## In2Ga6AsPSb6 (space group Imm2)
MS0 results
remark: doubtful: it includes the strain energy of another functional's geometry
energy of mixing from InGa3PSb3 and InGa3AsSb3 in the Amm2 structure: 0.441 meV/atom